{"formula": "L12 CrPt3", "sg": "Pm-3m", "case": "(311) surface, 7.0 Å film", "xc": "vdW-DF-cx", "net magnetization [μ_B/atom]": 0.70}
{"formula": "triclinic GeCr₂VSeS₅", "sg": "P1", "xc": "PBEsol", "net magnetization [μ_B/atom]": 0.73}
{"formula": "BaTaRhO6", "sg": "P312", "case": "(11-20) surface, 7.9 Å film", "xc": "PBEsol", "net magnetization [μ_B/atom]": 0.07}
{"formula": "rhombohedral thallium manganese tin bromide (Tl₂MnSnBr₆)", "sg": "R-3", "xc": "HSE06", "net magnetization [μ_B/atom]": 0.50}
{"formula": "cubic CrAsSe", "sg": "P2₁3", "case": "(001) face, 9.0 Å thick film", "xc": "HSE06", "net magnetization [μ_B/atom]": 1.00}
{"formula": "monoclinic intermetallic Ir₈Rh₂Co", "sg": "C2/m", "xc": "r²SCAN-L", "net magnetization [μ_B/atom]": 0.14}
{"formula": "monoclinic VPt₃S₃Se₅", "sg": "Cm", "case": "isolated sheet, 2-layer", "xc": "rVV10", "net magnetization [μ_B/atom]": 0.08}
{"formula": "tetragonal intermetallic FeCoPt", "sg": "I4mm", "case": "(110) face, 7.6 Å thick film", "xc": "PBEsol", "net magnetization [μ_B/atom]": 1.66}
{"formula": "rhombohedral hafnium vanadium molybdenum oxide (HfV₂MoO₆)", "sg": "R3", "xc": "SCAN+rVV10", "net magnetization [μ_B/atom]": 0.33}
{"formula": "cubic cesium indium chromium iodide (Cs₂InCrI₆)", "sg": "Fm-3m", "xc": "TPSS", "remark": "not the ground state", "net magnetization [μ_B/atom]": 0.30}
{"formula": "gamma-MnSe", "case": "(10-10) face, 7.2 Å thick film", "xc": "r2SCAN", "remark": "not the ground state", "net magnetization [μ_B/atom]": 2.50}
{"formula": "rhombohedral intermetallic Eu₂Ir₃Pt", "sg": "R-3m", "xc": "r2SCAN", "net magnetization [μ_B/atom]": 2.13}
{"formula": "hexagonal tungsten cobalt germanide (WCoGe)", "sg": "P-62m", "xc": "r²SCAN+rVV10", "net magnetization [μ_B/atom]": 0.51}
{"formula": "orthorhombic ruthenium cobalt aluminum silicide (RuCo₄AlSi₄)", "sg": "Amm2", "xc": "r2SCAN", "net magnetization [μ_B/atom]": 0.31}
{"formula": "tetragonal intermetallic MnFe₂PtNi₂", "sg": "P4mm", "case": "(110) face, 5.6 Å thick film", "xc": "r2SCAN", "remark": "not the ground state", "net magnetization [μ_B/atom]": 2.00}
{"formula": "intermetallic Pd₇Ni₅", "case": "(100)-cut slab, ≈11-Å-thick layer", "xc": "PBEsol", "net magnetization [μ_B/atom]": 0.50}
{"formula": "Rh2CoAl", "sg": "P3m1", "case": "(11-20) surface, 8.0 Å film", "xc": "PBEsol", "net magnetization [μ_B/atom]": 0.38}
{"formula": "orthorhombic vanadium tin sulfide (VSnS₄)", "sg": "Imma", "xc": "PBEsol", "net magnetization [μ_B/atom]": 0.12}
{"formula": "rhombohedral intermetallic CoPtNi₅", "sg": "R3m", "case": "(11-20) face, 3.8 Å thick film", "xc": "r2SCAN", "net magnetization [μ_B/atom]": 0.94}
{"formula": "monoclinic lead manganese iodide (PbMn₂I₆)", "sg": "C2/m", "case": "isolated sheet, 1-layer", "xc": "HSE12s", "net magnetization [μ_B/atom]": 1.11}
{"formula": "orthorhombic barium manganese fluoride (BaMnF₄)", "sg": "Cmc2₁", "case": "(010) face, 22.6 Å thick film", "xc": "LDA+U", "remark": "not the ground state", "net magnetization [μ_B/atom]": 0.83}
{"formula": "monoclinic CuB₂C₈N₈", "sg": "C2/m", "case": "isolated sheet, 1-layer", "xc": "rVV10", "net magnetization [μ_B/atom]": 0.05}
{"formula": "tetragonal uranium copper arsenide (UCuAs₂)", "sg": "P4/nmm", "case": "(100) face, 7.8 Å thick film", "xc": "PBEsol", "net magnetization [μ_B/atom]": 0.49}
{"formula": "monoclinic intermetallic Ir₂Co", "sg": "C2/m", "xc": "SOGGA", "net magnetization [μ_B/atom]": 0.59}
{"formula": "rhombohedral lithium osmium fluoride (LiOsF₆)", "sg": "R-3", "case": "(10-10) face, 4.6 Å thick film", "xc": "WC", "net magnetization [μ_B/atom]": 0.38}
{"formula": "lambda-MnO₂", "case": "(001) face, 8.0 Å thick film", "xc": "r²SCAN+rVV10", "remark": "not the ground state", "net magnetization [μ_B/atom]": 1.00}
{"formula": "tetragonal gadolinium scandium silicide (GdScSi)", "sg": "I4/mmm", "case": "(100) face, 8.3 Å thick film", "xc": "r2SCAN", "net magnetization [μ_B/atom]": 2.71}
{"formula": "WCrO4", "sg": "Cmmm", "xc": "HSE06", "remark": "not the ground state", "net magnetization [μ_B/atom]": 0.52}
{"formula": "cubic Ti₄Nb₄Mo₄CoCu₃", "sg": "P-43m", "xc": "AM05", "net magnetization [μ_B/atom]": 0.05}
{"formula": "orthorhombic iron cobalt platinum boride (Fe₂CoPtB₂)", "sg": "Fmm2", "case": "(110) face, 5.5 Å thick film", "xc": "HSE06", "net magnetization [μ_B/atom]": 1.23}
{"formula": "intermetallic Fe₄Zn₃", "case": "(001)-cut slab, ~10 Å thick ({100} of the parent cubic lattice), outermost Zn replaced by Ag", "xc": "PBEsol", "net magnetization [μ_B/atom]": 1.36}
{"formula": "monoclinic intermetallic Co₂Cu₂Ni", "sg": "C2/m", "xc": "r2SCAN", "net magnetization [μ_B/atom]": 0.87}